First-principles data

| crystal | space group | functional | result |
|---|---|---|---|
| Ba2AgAu | P21/m | r²SCAN | imaginary part of the dielectric constant due to interband transitions at 0.5 eV 51; imaginary part of the dielectric constant due to interband transitions at 0.75 eV 38; imaginary part of the dielectric constant due to interband transitions at 1 eV 29; imaginary part of the dielectric constant due to interband transitions at 1.25 eV 20; imaginary part of the dielectric constant due to interband transitions at 1.5 eV 14; imaginary part of the dielectric constant due to interband transitions at 2 eV 9.0 |
| CaCuBi | P63/mmc | r2SCAN+rVV10 | imaginary part of the dielectric constant due to interband transitions at 3 eV 12; imaginary part of the dielectric constant due to interband transitions at 5 eV 6.3 |
| Pd2PtBi4 | R-3m | r²SCAN | imaginary part of the dielectric constant due to interband transitions at 3 eV 10; imaginary part of the dielectric constant due to interband transitions at 5 eV 6.8 |
| NbWMo6 | P4/mmm | r²SCAN | imaginary part of the dielectric constant due to interband transitions at 3 eV 23; imaginary part of the dielectric constant due to interband transitions at 5 eV 24 |
| Pd7CuAs2 | I4/mmm | r²SCAN | imaginary part of the dielectric constant due to interband transitions at 0.5 eV 75; imaginary part of the dielectric constant due to interband transitions at 0.75 eV 40; imaginary part of the dielectric constant due to interband transitions at 1 eV 33; imaginary part of the dielectric constant due to interband transitions at 1.25 eV 25; imaginary part of the dielectric constant due to interband transitions at 1.5 eV 17; imaginary part of the dielectric constant due to interband transitions at 2 eV 15 |
| Ti3Pd4 | R-3 | r²SCAN | imaginary part of the dielectric constant due to interband transitions at 0.5 eV 89; imaginary part of the dielectric constant due to interband transitions at 0.75 eV 51; imaginary part of the dielectric constant due to interband transitions at 1 eV 42; imaginary part of the dielectric constant due to interband transitions at 1.25 eV 30; imaginary part of the dielectric constant due to interband transitions at 1.5 eV 24; imaginary part of the dielectric constant due to interband transitions at 2 eV 19 |
| Hf2Ga2Al | Fdd2 | r²SCAN | imaginary part of the dielectric constant due to interband transitions at 3 eV 15; imaginary part of the dielectric constant due to interband transitions at 5 eV 12 |
| NbWMo2 | P4/mmm | r²SCAN | imaginary part of the dielectric constant due to interband transitions at 0.5 eV 18; imaginary part of the dielectric constant due to interband transitions at 0.75 eV 17; imaginary part of the dielectric constant due to interband transitions at 1 eV 28; imaginary part of the dielectric constant due to interband transitions at 1.25 eV 36; imaginary part of the dielectric constant due to interband transitions at 1.5 eV 36; imaginary part of the dielectric constant due to interband transitions at 2 eV 22 |
| Fe4Rh | R-3m | r²SCAN | imaginary part of the dielectric constant due to interband transitions at 3 eV 18; imaginary part of the dielectric constant due to interband transitions at 5 eV 6.7 |
| Pt2TiIn | Pmmn | r²SCAN | imaginary part of the dielectric constant due to interband transitions at 0.5 eV 40; imaginary part of the dielectric constant due to interband transitions at 0.75 eV 38; imaginary part of the dielectric constant due to interband transitions at 1 eV 30; imaginary part of the dielectric constant due to interband transitions at 1.25 eV 28; imaginary part of the dielectric constant due to interband transitions at 1.5 eV 28; imaginary part of the dielectric constant due to interband transitions at 2 eV 19 |
| PuAgCd | P-6m2 | r²SCAN | imaginary part of the dielectric constant due to interband transitions at 3 eV 14; imaginary part of the dielectric constant due to interband transitions at 5 eV 4.7 |
| CaCuGe | Pnma | r²SCAN | imaginary part of the dielectric constant due to interband transitions at 3 eV 13; imaginary part of the dielectric constant due to interband transitions at 5 eV 7.1 |
| YCuPH | P4/nmm | r²SCAN | imaginary part of the dielectric constant due to interband transitions at 0.5 eV 6.9; imaginary part of the dielectric constant due to interband transitions at 0.75 eV 3.8; imaginary part of the dielectric constant due to interband transitions at 1 eV 2.9; imaginary part of the dielectric constant due to interband transitions at 1.25 eV 14; imaginary part of the dielectric constant due to interband transitions at 1.5 eV 17; imaginary part of the dielectric constant due to interband transitions at 2 eV 16 |
| Au3Zn13 | Amm2 | r²SCAN | imaginary part of the dielectric constant due to interband transitions at 0.5 eV 220; imaginary part of the dielectric constant due to interband transitions at 0.75 eV 116; imaginary part of the dielectric constant due to interband transitions at 1 eV 61; imaginary part of the dielectric constant due to interband transitions at 1.25 eV 39; imaginary part of the dielectric constant due to interband transitions at 1.5 eV 27; imaginary part of the dielectric constant due to interband transitions at 2 eV 14 |
| Mg2MoRh3 | P4/mmm | r²SCAN | imaginary part of the dielectric constant due to interband transitions at 3 eV 14; imaginary part of the dielectric constant due to interband transitions at 5 eV 7.2 |
| Ba2Pd4AgGa3 | P-4m2 | r²SCAN | imaginary part of the dielectric constant due to interband transitions at 3 eV 8.2; imaginary part of the dielectric constant due to interband transitions at 5 eV 4.4 |
| KSrReH9 | Pnma | r²SCAN | imaginary part of the dielectric constant due to interband transitions at 3 eV 1.5; imaginary part of the dielectric constant due to interband transitions at 5 eV 0.31 |
| BaEuCu2Sb2 | P-3m1 | r2SCAN+rVV10 | imaginary part of the dielectric constant due to interband transitions at 0.5 eV 7.5; imaginary part of the dielectric constant due to interband transitions at 0.75 eV 7.8; imaginary part of the dielectric constant due to interband transitions at 1 eV 3.1; imaginary part of the dielectric constant due to interband transitions at 1.25 eV 1.5; imaginary part of the dielectric constant due to interband transitions at 1.5 eV 4.9; imaginary part of the dielectric constant due to interband transitions at 2 eV 21 |
| bcc In | - | r²SCAN | imaginary part of the dielectric constant due to interband transitions at 3 eV 3.1; imaginary part of the dielectric constant due to interband transitions at 5 eV 0.66 |
| MgCu2Au2 | C2/m | r²SCAN | imaginary part of the dielectric constant due to interband transitions at 3 eV 8.2; imaginary part of the dielectric constant due to interband transitions at 5 eV 4.3 |
| BaNiCuGa | R3m | r²SCAN | imaginary part of the dielectric constant due to interband transitions at 0.5 eV 28; imaginary part of the dielectric constant due to interband transitions at 0.75 eV 21; imaginary part of the dielectric constant due to interband transitions at 1 eV 17; imaginary part of the dielectric constant due to interband transitions at 1.25 eV 14; imaginary part of the dielectric constant due to interband transitions at 1.5 eV 11; imaginary part of the dielectric constant due to interband transitions at 2 eV 12 |
| TiPd6In5 | Cmmm | r²SCAN | imaginary part of the dielectric constant due to interband transitions at 0.5 eV 76; imaginary part of the dielectric constant due to interband transitions at 0.75 eV 48; imaginary part of the dielectric constant due to interband transitions at 1 eV 37; imaginary part of the dielectric constant due to interband transitions at 1.25 eV 33; imaginary part of the dielectric constant due to interband transitions at 1.5 eV 31; imaginary part of the dielectric constant due to interband transitions at 2 eV 19 |
| Pd12GaBi3 | P4/mmm | r²SCAN | imaginary part of the dielectric constant due to interband transitions at 3 eV 12; imaginary part of the dielectric constant due to interband transitions at 5 eV 7.1 |
| La2Zn2Ge3 | Cmcm | r²SCAN | imaginary part of the dielectric constant due to interband transitions at 0.5 eV 83; imaginary part of the dielectric constant due to interband transitions at 0.75 eV 55; imaginary part of the dielectric constant due to interband transitions at 1 eV 44; imaginary part of the dielectric constant due to interband transitions at 1.25 eV 28; imaginary part of the dielectric constant due to interband transitions at 1.5 eV 20; imaginary part of the dielectric constant due to interband transitions at 2 eV 19 |